Computed values

## GaAl₃P₄ (P-43m), Pt_Ga, alloy with ordered site occupancies
r²SCAN results
remark: this charge state isn't settled
distance from the Pt atom to its nearest neighbour, P (charge +1): 2.33 Å
displacement of the Pt atom from the lattice site (charge +1): 0.13 Å
distance from the Pt atom to its nearest neighbour, P (charge 0): 2.37 Å
displacement of the Pt atom from the lattice site (charge 0): 0.00 Å
distance from the Pt atom to its nearest neighbour, P (charge -1): 2.35 Å
displacement of the Pt atom from the lattice site (charge -1): 0.14 Å